{"compound": "the reaction cyclo[C(CH3)(NCH3)N(CH3)SiH]* → SiHC(CH3)(NCH3)2* on Ni(111)", "method": "rev-vdW-DF2", "remark": "not checked against measurements", "reaction energy (each species adsorbed separately) [eV]": 0.71}
{"compound": "α-Al2O3(0001) bearing 15.3 bridging OH per nm² (hydroxylated)", "system": "reaction O-H* + O-In(OH)2* → (O)2In(OH)* + H2O (condensation; following O-H* + InMe3 → O-InMe2* + CH4 and then O-InMe2* + H2O → O-InMe(OH)* + CH4 and then O-InMe(OH)* + H2O → O-In(OH)2* + CH4; the grafted In is bonded to one O and two OH of the surface), slab area 1.37 nm² per cell", "method": "r2SCAN+rVV10", "H-O distance at the transition state (a bond that the reaction forms) [Å]": 1.15, "O-H distance at the transition state (a bond that the reaction breaks) [Å]": 1.30, "In-O distance at the transition state (a bond that the reaction breaks) [Å]": 2.26, "lower bound on the transition state's imaginary frequency [cm-1]": 575}
{"compound": "substrate-free Hf0.5Zr0.5O2 film 6 cation layers thick, cut parallel to the (-111) plane of the monoclinic P21/c crystal", "system": "Hf and Zr in alternate planes, with 2 H2O taken up on each face, doped with 2 La for Hf and 1 O vacancy per 44 Å² cell, dopants in the middle layers", "method": "r2SCAN on r2SCAN+rVV10 geometries", "remark": "not checked against measurements", "solution energy (taking up hexagonal La2O3 and giving off monoclinic HfO2) [eV per La]": 0.994}
{"compound": "parallel bilayer of GaSe-type AlSe on PtSe2 in AbC CaaC stacking", "system": "stacking notation starts at the bottom, capitals mark anions, common in-plane lattice imposed on the layers", "method": "optB86b-vdW", "remark": "not checked against measurements; sensitive to the choice of valence shells", "energy relative to AbC AbbA stacking [meV per unit cell]": 76.71, "interlayer spacing between the facing atomic planes [Å]": 3.778}
{"compound": "MgZnO2", "space_group": "Pmc21", "system": "Pt on Mg's site, an ordered alloy", "method": "r²SCAN", "remark": "the spin is unsure", "local moment on the Pt atom (charge -1, in its PAW sphere) [μB]": 0.57}
{"compound": "beta-Si3N4", "system": "Ta in an interstitial position, spin-polarized, total moment 2 μB at charge state +3 and 3 μB at charge state +2", "method": "DD-r2SCAN", "remark": "such values missed their lab check", "relaxation energy (charge +3, from the geometry of charge +2) [eV]": 0.49, "Huang Rhys factor (charge +3, from the geometry of charge +2)": 5.2, "effective phonon energy (charge +3, along the +3/+2 configuration coordinate) [meV]": 78, "relaxation energy (charge +2, from the geometry of charge +3) [eV]": 0.48, "Huang Rhys factor (charge +2, from the geometry of charge +3)": 5.2, "effective phonon energy (charge +2, along the +3/+2 configuration coordinate) [meV]": 77}
{"compound": "a bilayer of α-In2Se3-type Al2Te3 (fourfold side up) on α-In2Se3-type Al2Te3 (fourfold side down) in AbBcA BaCcB stacking", "system": "sites lettered from the bottom, anions in capitals", "method": "optB86b-vdW", "remark": "not checked against measurements", "electrostatic potential step (vacuum above minus below) [mV]": 54.6, "interlayer shear mode of rigid layers [cm-1]": 12.4, "interlayer breathing mode of rigid layers [cm-1]": 21.2, "mean electrostatic potential at the upper layer's atoms minus the lower's [mV]": 49.9}
{"compound": "monoclinic HfO2", "space_group": "P21/c", "system": "Zr on Hf's site next to interstitial F, charge -1, atom: O with 2 Hf at 2.06 to 2.12 Å, 1 Zr at 2.10 Å, 1 F at 2.26 Å and 2 O at 2.46 to 2.65 Å, 2.1 Å from the defect", "method": "PBEsol ΔSCF on r2SCAN geometries", "remark": "such values missed their lab check", "core-level O 1s binding-energy shift (relative to the same site in the perfect crystal) [eV]": -0.57, "core-level O 1s binding-energy shift (relative to the mean over O's sites in the perfect crystal) [eV]": -0.81}
{"compound": "Ge(100)-2×1 surface saturated with H–Ge–Ge–OH dimers, all oriented the same way within a row", "system": "O atom (in C4H10AlO; bonded to C and Al) of the adsorbed product of the step O-H* + AlMe2(OiPr) → O-AlMe(OiPr)* + CH4, coverage 0.78 × 10¹⁴ cm⁻²", "method": "r2SCAN on r2SCAN+rVV10 geometries", "remark": "the product may have lower forms", "Bader charge of O (ground state) [e]": -1.41, "Bader charge of O (with the core hole, counting its charge) [e]": -0.80, "adsorbate's gain of Bader electrons with the core hole (which overstates the charge transfer)": 0.12}
{"compound": "Cl on O's site in amorphous In-Ga-Zn oxide (In:Ga:Zn = 1:2:1)", "system": "at an O site originally bonded to Ga at 1.85 Å, Zn at 1.94 Å, In at 2.27 Å", "method": "HISS", "remark": "a learned potential made the glass; not checked against measurements; one site in one model", "Fermi level, counted upwards from the conduction band minimum, at which the ion takes two electrons and parts into a neutral O vacancy and a distant ion (charge +1) [eV]": 0.04}
{"compound": "diffusion of the interstitial N along the (103)[010] symmetric tilt grain boundary in C11b MoSi2", "method": "GGA-PBEsol", "remark": "not checked against measurements", "migration barrier (along [010]) [eV]": 0.82, "migration barrier (along [-301]) [eV]": 1.88, "migration barrier in the easiest direction minus the bulk's [eV]": -0.12, "migration barrier in the easiest direction minus the bulk's, plus the segregation energy [eV]": -1.33}
{"compound": "Ru", "space_group": "P6_3/mmc", "system": "random distribution of Mn on the Ru sublattice, 3.1 for every 100 sites of the host lattice, starting from ferromagnetic order", "method": "GGA-PBEsol", "density of states at the Fermi level [states/(eV atom)]": 0.88}
{"compound": "gas-phase dissociative electron attachment e⁻ + SbH2(NHtBu) → SbH2⁻ + NHtBu", "method": "r2SCAN-D4//ωB97X-D3(BJ)", "remark": "not checked against measurements", "thermochemical threshold energy at 0 K [eV]": 0.83}
{"compound": "β-Ga2O3", "space_group": "C2/m", "system": "Ca-for-Ga substitution adjacent to an In-for-Ga substitution, charge 0, spin 1/2, on the Ga site with 6 O at a mean 2.00 Å and the Ga site with 6 O at a mean 2.00 Å, about C1 symmetry, nucleus: O with 2 Ga at 1.90 to 2.06 Å and 1 Ca at 2.32 Å, with the most spin", "method": "DD-PBE0 on HSE06 geometries", "isotropic ¹⁷O hyperfine coupling a [MHz]": -56.2, "axial ¹⁷O hyperfine coupling b (A∥ = a + 2b) [MHz]": -128, "quadrupole coupling eQVzz/h of ¹⁷O [MHz]": -14.4, "net spin on the atom (in its Voronoi cell) [electrons]": 0.863}
{"compound": "single-silanol-terminated (101) surface of α-cristobalite SiO2 with a hydroxyl density of 4.9 nm⁻²", "system": "etch step (*O)3Si(CH3) + HF(g) + H2O(g) → (*O)3SiF + CH4(g) + H2O(g) (HF replacing CH3, with H2O as the proton's relay), supercell cross-section 1.63 nm²", "method": "transition-state theory on r2SCAN+rVV10", "remark": "this method missed its lab check on barriers; a higher saddle may lie on the way; a lower path may exist; other bonds change too", "log10 of the rate constant of crossing the barrier in s⁻¹ (from the adsorbed state, 25 °C)": -22.6, "log10 of the rate constant of crossing the barrier in s⁻¹ (from the adsorbed state, 250 °C)": -8.0, "log10 of the rate constant of crossing the barrier in s⁻¹ (from the adsorbed state, 600 °C)": -0.2}
{"compound": "TaC", "space_group": "Fm-3m", "system": "free-standing 0.67 nm thick (100) film, 3 atomic layers, 300 K, current along [011]", "method": "PBEsol + non-self-consistent spin-orbit coupling on rescaled r2SCAN geometries", "remark": "not checked against measurements", "ballistic conductance per width [G₀/nm]": 8.41, "ballistic conductance per cross-sectional area [×10¹⁵ S/m²]": 0.978, "ratio to the bulk's ballistic conductance per area": 0.906, "ratio to the bulk's conductivity (at the same constant relaxation time)": 0.712}
{"compound": "amorphous ternary oxide containing indium and gallium in a mole ratio of 2 to 1", "system": "O atom (bonded to 3 In at 2.04 to 2.17 Å), quenched structure 7, no defects", "method": "r²SCAN", "remark": "such values missed their lab check; a learned potential made the glass", "quadrupole coupling C_Q of ¹⁷O [MHz]": 4.68, "field-gradient asymmetry η": 0.78}
{"compound": "H* on O-precovered, Si-terminated tetragonal WSi2(112) (12.9 O/nm²)", "system": "cell cross-section 1.24 nm^2", "method": "rev-vdW-DF2", "remark": "the surface itself rearranges; may include a further rebuilding of the surface", "shortest bond from adsorbate H to surface W [Å]": 1.76}
{"compound": "amorphous ternary oxide containing indium and zinc in a mole ratio of 5 to 1", "system": "Zn atom (bonded to 4 O at 1.92 to 2.05 Å), quenched structure 4, no defects", "method": "r²SCAN", "remark": "such values missed their lab check; a learned potential made the glass", "quadrupole coupling C_Q of ⁶⁷Zn [MHz]": 17.3, "field-gradient asymmetry η": 0.48}
{"compound": "Si3Ge (P-4m2) with O on 2.08% of the Si sites (7.5×10²⁰ cm⁻³)", "system": "ordered alloy, periodic array of neutral dopants, site beside 2 Si and 2 Ge, at the undoped r2SCAN lattice, site symmetry mm2, no spin-orbit coupling", "method": "LAK on r2SCAN geometries", "remark": "not checked against measurements; the conduction band edge is ill-defined", "shift on doping of the lowest level into which the conduction band edge splits [eV]": -0.257, "spectral weight of the lowest level into which the conduction band edge splits [%]": 25, "shift on doping of the second-lowest level into which the conduction band edge splits [eV]": 0.270, "spectral weight of the second-lowest level into which the conduction band edge splits [%]": 61}
{"compound": "the gas-phase abstraction Co(EtCp)2 + OH → Co(cyclo[C(CH2CH2)CHCHCHCH])(EtCp) + H2O", "method": "ωB97X-D3(BJ)", "C-H distance (reacting bond in the first reactant) [Å]": 1.10, "C-H Mayer bond order (reacting bond in the first reactant)": 0.97, "Hirshfeld charge on the Co in the first reactant [e]": 0.11, "Hirshfeld charge on the C at the reaction site in the first reactant [e]": -0.12}
{"compound": "amorphous multicomponent oxide with In, Ga and Zn cations in a mole ratio of 2:1:3", "system": "In atom (bonded to 5 O and 1 H; to 6 O without the defect; 2.03 Å from the defect) at an O vacancy holding two H (charge +2; as one H on metal and a hydroxyl; the missing O was bonded to 3 In and 1 Zn; nearest metals In at 2.1 Å, In at 2.1 Å, Zn at 2.5 Å, In at 2.6 Å and Zn at 3.2 Å)", "method": "r²SCAN", "remark": "such values missed their lab check, which had only other elements; a learned potential made the glass", "quadrupole coupling C_Q of ¹¹⁵In [MHz]": 76, "field-gradient asymmetry η": 0.79}
{"compound": "water attack on cluster-modeled WO3 (WO2(OH)-OWO2OH) with W-O bond rupture in aqueous solution", "system": "extra explicit H2O: 3, medium: pure water, reaction: hydrolysis", "method": "ωB97M-V/C-PCM//B3LYP-D4", "remark": "this method missed its lab check; the change with temperature is unreliable; the metal has fewer neighbors than in many solids, so may react far more easily than its film; the metal may hold too few waters; ωB97M-V's barriers on metals are below measured ones; forms with a further bridge, which can be much lower, were left out", "log10 of the Eyring rate per bond in s⁻¹ (80 °C, in pure water)": 7.4, "log10 of the Eyring rate per bond in s⁻¹ (160 °C, in pure water)": 8.2}
{"compound": "Al(CH3)3 adsorbed on Al-terminated Al3Ta(110) precovered with 17.2 Al per nm²", "system": "1.4 nm² cell", "method": "rev-vdW-DF2", "shortest bond from adsorbate Al to surface Al [Å]": 2.96, "longest Al-C bond length within the adsorbate [Å]": 2.00}
{"compound": "perovskite SrZrO3 with 1 In for Zr and 1 F for O in 8 formula units", "system": "lowest arrangement found, stress-free, space group P1", "method": "r2SCAN+rVV10", "remark": "not checked against measurements", "share of O in the valence band edge": 0.87, "share of In in the valence band edge": 0.09, "share of Zr in the conduction band edge": 0.87, "share of Sr in the conduction band edge": 0.07, "share of O in the conduction band edge": 0.06}
{"compound": "an N vacancy with added F near the interface of SiO2 on the polar faces of GaN", "system": "5.9 Å into the GaN from interface 2, the N face, (000-1), of GaN against SiO2", "method": "HSE", "remark": "one site in one model; not checked against measurements", "passivation reaction energy (negative if exothermic) exchanging atoms with F2 molecules (Fermi level at mid-gap of GaN) [eV]": -4.23, "passivation reaction energy (negative if exothermic) from HF, releasing 1/2 H2 (Fermi level at mid-gap of GaN) [eV]": -1.32}
{"compound": "α-As2Te3", "space_group": "C2/m", "system": "vanadium-for-As substitution, at the 4i position with 6 Te nearest neighbours at 2.87 Å on average", "method": "r2SCAN+rVV10", "unpaired electrons (charge 0)": 2, "unpaired electrons (charge -1)": 3, "local moment on the V atom (charge 0, in its PAW sphere) [μB]": 1.96, "local moment on the V atom (charge -1, in its PAW sphere) [μB]": 2.38}
{"compound": "amorphous ternary oxide containing indium and zinc in a mole ratio of 1 to 2", "system": "In atom (bonded to 6 O at 2.17 to 2.34 Å), quenched structure 7, no defects", "method": "r²SCAN", "remark": "such values missed their lab check, which had only other elements; a learned potential made the glass", "quadrupole coupling C_Q of ¹¹⁵In [MHz]": 103, "field-gradient asymmetry η": 0.56}
{"compound": "Re", "space_group": "P6_3/mmc", "system": "under [0001] uniaxial tensile stress", "method": "GGA-PBEsol", "remark": "in r2SCAN the structure is unstable, or nearly so, even before it's strained", "true tensile stress (at 15% tensile strain) [GPa]": 54.7, "true tensile stress (at 17.5% tensile strain) [GPa]": 57.5, "true tensile stress (at 20% tensile strain) [GPa]": 58.9, "true tensile stress (at 22.5% tensile strain) [GPa]": 58.5, "true tensile stress (at 25% tensile strain) [GPa]": 56.5}
{"compound": "RuCl(CO)2* fragmentation step giving RuCl(CO)* + CO* on a RuAl(110) slab with an Al/Ru mixed termination", "method": "r2SCAN+rVV10//rev-vdW-DF2", "remark": "the same calculation in rev-vdW-DF2 missed its lab check; the slab's lower magnetic state isn't used", "activation barrier from the adsorbed reactant [eV]": 0.14}
{"compound": "the transition state of the gas-phase protolysis Pt(MeCp)(CH3)F2 + HF → Pt(MeCp)F3 + CH4", "system": "singlet path", "method": "ωB97X-D3(BJ)", "H-C distance (forming bond) [Å]": 1.29, "H-C Mayer bond order (forming bond)": 0.51}
{"compound": "amorphous multicomponent oxide with In, Ga and Zn cations in a mole ratio of 5:1:3", "system": "Zn atom (with a share of the trapped electrons; neighbours O at 2.01, 2.03 and 2.04 Å; nearest metal Zn at 2.66 Å; 1.55 Å from the defect) at an O vacancy (charge 0; the missing O was bonded to 2 In and 2 Zn; nearest metals Zn at 1.6 Å, Zn at 1.7 Å, In at 2.0 Å, In at 2.3 Å and Ga at 3.3 Å)", "method": "r2SCAN ΔSCF", "remark": "not checked against measurements; a learned potential made the glass; the structure isn't a minimum in HSE06", "core-level Zn 2p binding-energy shift (relative to its element's mean in the defect-free film) [eV]": 0.48}